Formula & Symmetry & Method & Result \\
\hline
Sr-Y-Mg-Au compound SrYMg$_2$Au$_4$ & #166 & r2SCAN & V$_{zz}$(Mg) 2.24 ×10²¹ V/m²; EFG asymmetry (Mg) 0.00; modulus of the magnesium nuclear quadrupole coupling e²Qq/h 10.8 MHz; highest Mg NQR frequency 3.23 MHz \\
strontium iridium zinc antimonide Sr$_2$Ir$_4$ZnSb$_3$ & #115 & r2SCAN & V$_{zz}$(Sr) 1.96 ×10²¹ V/m²; EFG asymmetry (Sr) 0.29; modulus of the strontium nuclear quadrupole coupling e²Qq/h 14.5 MHz; highest Sr NQR frequency 2.40 MHz; V$_{zz}$(Zn) 1.25 ×10²¹ V/m²; EFG asymmetry (Zn) 0.00 \\
sodium magnesium ruthenium hydride NaMg$_2$RuH$_7$ & #194 & r2SCAN & V$_{zz}$(Na) -2.49 ×10²¹ V/m²; EFG asymmetry (Na) 0.00; modulus of the sodium nuclear quadrupole coupling e²Qq/h 6.26 MHz; highest Na NQR frequency 3.13 MHz; V$_{zz}$(Mg) 0.46 ×10²¹ V/m²; EFG asymmetry (Mg) 0.00 \\
C$_{16}$H$_{28}$Mg$_3$N$_2$O$_{24}$ & #2 & r²SCAN+rVV10 & V$_{zz}$(N) -9.01 ×10²¹ V/m²; EFG asymmetry (N) 0.32; modulus of the nitrogen nuclear quadrupole coupling e²Qq/h 4.45 MHz; highest N NQR frequency 3.69 MHz \\
yttrium oxide Y$_6$O & #62 & r2SCAN & V$_{zz}$(O) -0.14 ×10²¹ V/m²; EFG asymmetry (O) 0.54; modulus of the oxygen nuclear quadrupole coupling e²Qq/h 0.088 MHz; highest O NQR frequency 0.025 MHz \\
Sr-Zn compound Sr$_2$Zn & #12 & r2SCAN & V$_{zz}$(Zn) -4.86 ×10²¹ V/m²; EFG asymmetry (Zn) 0.28; modulus of the zinc nuclear quadrupole coupling e²Qq/h 14.3 MHz; highest Zn NQR frequency 4.23 MHz \\
Ti2Ni2Cu2InAl & P-4m2 & r2SCAN & V$_{zz}$(Al) 0.31 ×10²¹ V/m²; EFG asymmetry (Al) 0.00; modulus of the aluminum nuclear quadrupole coupling e²Qq/h 1.11 MHz; highest Al NQR frequency 0.334 MHz \\
AsClFeO$_2$ & #11 & r²SCAN+U & V$_{zz}$(Fe) 16.7 ×10²¹ V/m²; EFG asymmetry (Fe) 0.70; V$_{zz}$(As) -24.1 ×10²¹ V/m²; EFG asymmetry (As) 0.47; modulus of the arsenic nuclear quadrupole coupling e²Qq/h 181 MHz; highest As NQR frequency 94.0 MHz \\
C$_7$H$_{17}$Br$_2$MnNO$_4$ & #4 & r²SCAN+rVV10 & V$_{zz}$(N) 2.09 ×10²¹ V/m²; EFG asymmetry (N) 0.91; modulus of the nitrogen nuclear quadrupole coupling e²Qq/h 1.03 MHz; highest N NQR frequency 1.01 MHz; V$_{zz}$(Mn) 1.06 ×10²¹ V/m²; EFG asymmetry (Mn) 0.16 \\
β-B$_4$NiO$_7$ & - & r²SCAN+U & V$_{zz}$(Ni) 9.41 ×10²¹ V/m²; EFG asymmetry (Ni) 0.32; modulus of the nickel nuclear quadrupole coupling e²Qq/h 36.9 MHz; highest Ni NQR frequency 18.7 MHz \\
Mg-Sn-Bi compound Mg$_6$SnBi$_2$ & #71 & r²SCAN+rVV10 & V$_{zz}$(Sn) 11.2 ×10²¹ V/m²; EFG asymmetry (Sn) 0.51; V$_{zz}$(Bi) 24.9 ×10²¹ V/m²; EFG asymmetry (Bi) 0.42; modulus of the bismuth nuclear quadrupole coupling e²Qq/h 254 MHz; highest Bi NQR frequency 41.7 MHz \\
C$_7$H$_9$NO & #7 & r²SCAN+rVV10 & V$_{zz}$(O) 14.5 ×10²¹ V/m²; EFG asymmetry (O) 0.60; modulus of the oxygen nuclear quadrupole coupling e²Qq/h 9.01 MHz; highest O NQR frequency 2.54 MHz; V$_{zz}$(N) -7.88 ×10²¹ V/m²; EFG asymmetry (N) 0.28 \\
WMo2NiB3 & Cmcm & r2SCAN & V$_{zz}$(Ni) -2.65 ×10²¹ V/m²; EFG asymmetry (Ni) 0.89; modulus of the nickel nuclear quadrupole coupling e²Qq/h 10.4 MHz; highest Ni NQR frequency 5.84 MHz \\
B$_2$BiLuO$_6$ & #148 & r2SCAN & V$_{zz}$(O) -5.93 ×10²¹ V/m²; EFG asymmetry (O) 0.73; modulus of the oxygen nuclear quadrupole coupling e²Qq/h 3.67 MHz; highest O NQR frequency 1.01 MHz \\
calcium cerium telluride CaCe$_2$Te$_4$ & #122 & r²SCAN+rVV10 & V$_{zz}$(Ca) 1.65 ×10²¹ V/m²; EFG asymmetry (Ca) 0.00; modulus of the calcium nuclear quadrupole coupling e²Qq/h 1.63 MHz; highest Ca NQR frequency 0.349 MHz; V$_{zz}$(Te) -4.12 ×10²¹ V/m²; EFG asymmetry (Te) 0.47 \\
Bi$_2$NSSr$_6$ & #225 & r²SCAN+rVV10 & V$_{zz}$(Sr) -15.1 ×10²¹ V/m²; EFG asymmetry (Sr) 0.00; modulus of the strontium nuclear quadrupole coupling e²Qq/h 111 MHz; highest Sr NQR frequency 18.6 MHz; V$_{zz}$(N) 0.00 ×10²¹ V/m²; V$_{zz}$(S) 0.00 ×10²¹ V/m² \\
Sm-Cu-Pb compound SmCuPb & #194 & r2SCAN & V$_{zz}$(Cu) 3.86 ×10²¹ V/m²; EFG asymmetry (Cu) 0.00; modulus of the copper nuclear quadrupole coupling e²Qq/h 20.5 MHz; highest Cu NQR frequency 10.3 MHz; V$_{zz}$(Pb) 3.49 ×10²¹ V/m²; EFG asymmetry (Pb) 0.00 \\
NH$_4$Li(NH$_3$)$_4$PNH$_2$S$_3$·NH$_3$ & #2 & r²SCAN+rVV10 & V$_{zz}$(Li) -0.049 ×10²¹ V/m²; EFG asymmetry (Li) 0.83; modulus of the lithium nuclear quadrupole coupling e²Qq/h 0.047 MHz; highest Li NQR frequency 0.026 MHz; V$_{zz}$(P) -1.46 ×10²¹ V/m²; EFG asymmetry (P) 0.86 \\
Ba2InF7 & P21/c & r2SCAN & V$_{zz}$(In) -3.16 ×10²¹ V/m²; EFG asymmetry (In) 0.89; modulus of the indium nuclear quadrupole coupling e²Qq/h 59.1 MHz; highest In NQR frequency 9.19 MHz \\
Y-Sc-Zn compound YScZn & #194 & r2SCAN & V$_{zz}$(Zn) -0.91 ×10²¹ V/m²; EFG asymmetry (Zn) 0.00; modulus of the zinc nuclear quadrupole coupling e²Qq/h 2.70 MHz; highest Zn NQR frequency 0.809 MHz \\
RbAg2IrCl6 & R-3 & r²SCAN+rVV10 & V$_{zz}$(Rb) -2.23 ×10²¹ V/m²; EFG asymmetry (Rb) 0.00; modulus of the rubidium nuclear quadrupole coupling e²Qq/h 7.19 MHz; highest Rb NQR frequency 3.59 MHz; V$_{zz}$(Ag) 4.39 ×10²¹ V/m²; EFG asymmetry (Ag) 0.00 \\
Hf-Ru-Ga compound Hf$_3$RuGa$_3$ & #63 & r2SCAN & V$_{zz}$(Ru) 5.51 ×10²¹ V/m²; EFG asymmetry (Ru) 0.75; modulus of the ruthenium nuclear quadrupole coupling e²Qq/h 61.3 MHz; highest Ru NQR frequency 16.9 MHz \\
C$_9$H$_3$BCl$_4$F$_2$N$_2$ & #2 & r²SCAN+rVV10 & V$_{zz}$(B) 0.193 ×10²¹ V/m²; EFG asymmetry (B) 0.34; modulus of the boron nuclear quadrupole coupling e²Qq/h 0.189 MHz; highest B NQR frequency 0.096 MHz \\
LaPd4Si2 & P42/mnm & r2SCAN & V$_{zz}$(La) -6.36 ×10²¹ V/m²; EFG asymmetry (La) 0.05; modulus of the lanthanum nuclear quadrupole coupling e²Qq/h 31.7 MHz; highest La NQR frequency 6.79 MHz; V$_{zz}$(Pd) -4.08 ×10²¹ V/m²; EFG asymmetry (Pd) 0.94 \\
Cu-Au-Zn compound CuAu$_{12}$Zn$_3$ & #123 & r2SCAN & V$_{zz}$(Cu) 0.17 ×10²¹ V/m²; EFG asymmetry (Cu) 0.00; modulus of the copper nuclear quadrupole coupling e²Qq/h 0.884 MHz; highest Cu NQR frequency 0.442 MHz \\
La-Ru-Sn compound La$_{12}$Ru$_6$Sn & #204 & r2SCAN & V$_{zz}$(La) -12.3 ×10²¹ V/m²; EFG asymmetry (La) 0.32; modulus of the lanthanum nuclear quadrupole coupling e²Qq/h 61.4 MHz; highest La NQR frequency 13.0 MHz; V$_{zz}$(Ru) 6.06 ×10²¹ V/m²; EFG asymmetry (Ru) 0.81 \\
Na2PuSnCl8 & P2/m & r²SCAN+U & V$_{zz}$(Na) 0.62 ×10²¹ V/m²; EFG asymmetry (Na) 0.32; modulus of the sodium nuclear quadrupole coupling e²Qq/h 1.57 MHz; highest Na NQR frequency 0.796 MHz; V$_{zz}$(Sn) -8.69 ×10²¹ V/m²; EFG asymmetry (Sn) 0.40 \\
Co(H$_2$PO$_2$)Cl·H$_2$O & #61 & r²SCAN+U+rVV10 & V$_{zz}$(Cl) 6.84 ×10²¹ V/m²; EFG asymmetry (Cl) 0.65; modulus of the chlorine nuclear quadrupole coupling e²Qq/h 13.5 MHz; highest Cl NQR frequency 7.22 MHz \\
sodium yttrium indium oxide Na$_4$Y$_3$InO$_8$ & #166 & r2SCAN & V$_{zz}$(Y) 7.14 ×10²¹ V/m²; EFG asymmetry (Y) 0.05; V$_{zz}$(In) 3.91 ×10²¹ V/m²; EFG asymmetry (In) 0.00; modulus of the indium nuclear quadrupole coupling e²Qq/h 72.9 MHz; highest In NQR frequency 12.2 MHz \\
cesium potassium copper phosphide CsK$_2$Cu$_3$P$_2$ & #166 & r²SCAN+rVV10 & V$_{zz}$(Cs) -6.76 ×10²¹ V/m²; EFG asymmetry (Cs) 0.00; modulus of the cesium nuclear quadrupole coupling e²Qq/h 0.561 MHz; highest Cs NQR frequency 0.120 MHz; V$_{zz}$(K) 0.95 ×10²¹ V/m²; EFG asymmetry (K) 0.00 \\
Sr-Mg-Bi compound Sr$_2$Mg$_3$Bi$_4$ & #64 & r²SCAN+rVV10 & V$_{zz}$(Sr) -0.34 ×10²¹ V/m²; EFG asymmetry (Sr) 0.57; modulus of the strontium nuclear quadrupole coupling e²Qq/h 2.53 MHz; highest Sr NQR frequency 0.411 MHz \\
As$_2$NaO$_8$Pa & #119 & r2SCAN & V$_{zz}$(Na) 0.89 ×10²¹ V/m²; EFG asymmetry (Na) 0.00; modulus of the sodium nuclear quadrupole coupling e²Qq/h 2.24 MHz; highest Na NQR frequency 1.12 MHz; V$_{zz}$(Pa) -22.3 ×10²¹ V/m²; EFG asymmetry (Pa) 0.00 \\